Ta2Te3 (C2/m); optB86b-vdW; theoretical density 9.44 g/cc; formation energy with respect to competing phases -11 meV/atom; D(EF) 0.48 per eV per atom
Co3FeZr2 (R-3m); revTPSS; magnetization M 0.52 μB per atom
BiInS2 (Cmcm); the RPA on formation and cohesion (on r2SCAN's orbitals) (remark: from fcc In); ACFDT-RPA formation energy -0.372 eV atom⁻¹
Al3GeRu4 (Pmmm); r2SCAN; modulus of rigidity 117 GPa; elastic modulus (E) 301 GPa